{"formula": "TiVN2", "sg": "Pmm2", "case": "(010)-plane biaxial strain: +2%", "xc": "DFT (r2SCAN)", "density of states within about 0.2 eV of the Fermi level [states/eV per atom]": 0.776, "mean Fermi velocity [10⁵ m/s]": 2.074, "energy relative to the unstrained cell [meV/atom]": 15.53, "mean in-plane stress, positive in tension [GPa]": 13.65}
{"formula": "hexagonal ZrP", "xc": "DFT-LDA", "density of states within about 0.2 eV of the Fermi level [states/eV per atom]": 0.269}
{"formula": "CrTiCN", "sg": "Cm", "case": "-1.2% biaxial strain in the (001) plane", "xc": "DFT (PBEsol)", "volume [Å³ per atom]": 8.8}
{"formula": "LiHgNiF6", "sg": "P-31c", "xc": "DFT (r2SCAN)", "largest spin moment on one atom [μB]": 2.190}